First-principles data

Crystal, Space group, Theory, Result
zinc-blende GaBi, F-43m, SCAN, density of states within about 0.2 eV of the Fermi level 0.106 states/eV per atom
NbMnN, I41md, PBEsol, density of states within about 0.2 eV of the Fermi level 0.575 states/eV per atom; largest spin moment on one atom 2.011 μB